Computed values

Sc5Ta (space group Amm2) by r2SCAN => G 36.6 GPa, tensile modulus 93.6 GPa, Poisson's ratio 0.28, ρ 4.87 g/cm³, bulk modulus B 70.6 GPa, elastic anisotropy (universal index) 0.14
Zn2ScY (space group P4/mmm) by r2SCAN => 450 nm reflectance 46 %, 550 nm reflectance 48 %, 633 nm reflectance 51 %, 650 nm reflectance 51 %
LiB6O9F (space group Pna2_1) by r2SCAN => DOS effective mass md* of the conduction band 1.1 mₑ, NC (300 K) 2.7e+19 per cm³, energy separation between the two lowest conduction bands 0.21 eV, hole effective mass mp* 7.7 mₑ, hole density-of-states effective mass 7.9 mₑ, effective valence band density of states (300 K) 5.5e+20 per cm³
Zn4Mg4Ba (space group P4_2/nmc) by r2SCAN => unscreened Drude plasma energy 4.04 eV, minimum unscreened plasma energy over polarizations 3.48 eV, lowest plasmon energy 10.47 eV, negative of the ratio of the real to the imaginary part of the permittivity at 633 nm 0.52, percentage of solar radiation absorbed by an opaque slab 29 %, T_lum (film thickness 10 nm) 22 %
SrCaZn2F8 (space group I-4) by HSE06 => computed bandgap 7.59 eV
SrLa3Zn4 (space group P4/mmm) by r2SCAN => C11 83.8 GPa, C12 16.2 GPa, C13 32.1 GPa, C33 66.9 GPa, C44 31.2 GPa, C66 19.9 GPa
La8GeSb5 (space group I-4) by r²SCAN+rVV10 => C16 1.2 GPa
ordered NbTe0.5S1.5 (space group Pm) by r²SCAN+rVV10 shifted to the HSE06 gap => refractive index at 589 nm approximately along c* 2.73, refractive index at 589 nm in a direction 36° from the b axis 3.08, refractive index at 589 nm for light polarized at 36° to a 3.26
Sr3Al4 (space group Immm) by r2SCAN => CIELAB lightness L* 73, a* 5, colour coordinate b* 1, C* (CIELAB color) 5
MnK2H5 (space group P4/mmm) by HSE06 => computed minimum direct band gap 2.07 eV
Ga2Zn2Mg (space group I4/mmm) by r2SCAN => G 35.5 GPa, tensile modulus 91.1 GPa, Poisson's ratio 0.28, ρ 5.65 g/cm³, bulk modulus B 69.5 GPa, elastic anisotropy (universal index) 0.95
KN2H6Cl (space group C2/c) by r²SCAN+rVV10 => hole effective mass at 12 degrees from the direction perpendicular to the ab plane 4.8 mₑ, m*h,b 6.3 mₑ, hole effective mass mh* at 12° from [100] 11 mₑ
In3Ti2Zr3 (space group P6_3/mcm) by r2SCAN => ΔEf -0.32 eV atom⁻¹
PuNpLi2F8 (space group I-4) by r²SCAN+U => Li–F nearest-neighbor distance 1.90 Å, Pu–F nearest-neighbor distance 2.37 Å, Np–F nearest-neighbor distance 2.39 Å
quartz-type boron phosphate by r2SCAN => C11 178 GPa, C12 38.3 GPa, C13 49.1 GPa, C33 243 GPa, C44 118 GPa, C14 11.7 GPa
Ti2ZrSc3N6 (space group C2/m) by r2SCAN => average atomic basin volume of scandium from Bader analysis 8.6 Å³, average atomic basin volume of zirconium from Bader analysis 10.6 Å³, average atomic basin volume of titanium from Bader analysis 8.1 Å³, average atomic basin volume of nitrogen from Bader analysis 12.8 Å³
Ba2TeSe4 (space group P2_1/m) by HSE06 => computed bandgap 1.50 eV
LiCo(CO3)2 (space group R-3) by r²SCAN+U => computed bandgap 2.93 eV
Zn3RuSc2 (space group R-3m) by r2SCAN => Sc 3d PDOS at EF (states/eV/Sc atom) 0.85, Ru 4d PDOS at EF (states/eV/Ru atom) 0.46, Zn 3d PDOS at EF (states/eV/Zn atom) 0.014
MgCaSrSi2O7 (space group P2_1) by r2SCAN => C11 149 GPa, C12 51.3 GPa, C13 58.0 GPa, C22 156 GPa, C23 77.6 GPa, C33 166 GPa
Zn2Ir3Y (space group P6/mmm) by r2SCAN => bandwidth of hyperbolic dispersion 0.00 eV, avg. Im ε_inter for λ from 800 to 2500 nm 49
schuetteite (mercuric subsulfate) (space group P3_121) by r²SCAN+rVV10 => DOS effective mass md* of the conduction band 0.36 mₑ, NC (300 K) 5.4e+18 per cm³, energy separation between the two lowest conduction bands 1.40 eV, hole effective mass mp* 2.2 mₑ, hole density-of-states effective mass 4.2 mₑ, effective valence band density of states (300 K) 2.2e+20 per cm³
AlIr2TaY (space group I-4m2) by r2SCAN => volume 19.1 Å^3/atom
AuLaSbS (space group R-3m) by HSE06 => bandgap calculated with spin–orbit coupling (SOC) 0.00 eV